DFT results

| crystal | system | functional | remark | quadrupole coupling C_Q of ⁷¹Ga [MHz] | field-gradient asymmetry η |
|---|---|---|---|---|---|
| amorphous InGaZnO4 | Ga atom (bonded to 5 O; to 4 O without the defect; 2.41 Å from the defect) at interstitial H (charge +1; as a hydroxyl; nearest metals Ga at 2.4 Å, In at 2.6 Å, Ga at 2.8 Å, Ga at 2.9 Å and Zn at 3.0 Å) | r2SCAN | such values missed their lab check; a learned potential made the glass; includes a lasting rearrangement of the glass | 22.4 | 0.89 |